First-principles data

r²SCAN on HSE06 geometries predicts that the (Zn_Ga–Fe_Ga) defect complex in beta-gallium oxide (charge 0, spin 2, on the Ga site with 4 O at a mean 1.84 Å and the Ga site with 6 O at a mean 2.00 Å, about C1 symmetry, nucleus: Fe with 6 O at 1.75 to 2.13 Å, part of the defect and with the most spin) (remark: transition-metal guests' couplings missed their lab check; the orbital term is left out, and may be large) has a ⁵⁷Fe isotropic HFC constant of -14.8 MHz and an iron-57 axial hyperfine constant (A∥ − A_iso)/2 of -3.93 MHz.